{"formula": "Mn3Ir", "sg": "#194", "case": "under +1.8% shear between [1-100] and [0001]", "xc": "PBE", "average nearest-neighbour interatomic distance [angstrom]": 2.456, "smallest first-neighbour distance of iridium [angstrom]": 2.548, "longest Ir–neighbour distance in the first coordination sphere [angstrom]": 2.586}
{"formula": "VWN2", "sg": "#123", "case": "at the lattice parameters of TiWN2", "xc": "PBE", "average nearest-neighbour interatomic distance [angstrom]": 2.141, "⟨d⟩ from the V site to its 6 NNs [angstrom]": 2.150}
{"formula": "CoPt2Si6", "sg": "Immm", "case": "on the lattice of CoNi2Si6", "xc": "PBE", "average nearest-neighbour interatomic distance [angstrom]": 2.261, "⟨d⟩ from the Pt site to its 8 NNs [angstrom]": 2.395}
{"formula": "Pt3Cd3In2", "sg": "#25", "case": "-1.5% [010] uniaxial strain, lateral dimensions fixed", "xc": "PBE", "average nearest-neighbour interatomic distance [angstrom]": 2.851, "smallest first-neighbour distance of cadmium [angstrom]": 2.872, "longest Cd–neighbour distance in the first coordination sphere [angstrom]": 3.166}